crystal & symmetry & system & functional & remark & equilibrium activation energy Q for diffusion via Os vacancies in the Os-rich limit, measured from its lowest-energy site [eV] & activation energy for Os-vacancy-mediated diffusion at equilibrium under Al-rich conditions, referenced to the most stable site [eV] \\
\hline
Os-Al compound OsAl & #221 & Ta solute, chemical potentials bounded by the elemental phases or spontaneous vacancy formation, competing compounds not considered & optB86b-vdW on r2SCAN geometries & the same calculation in r2SCAN missed its lab check; this route is in doubt & 5.70 & 3.49 \\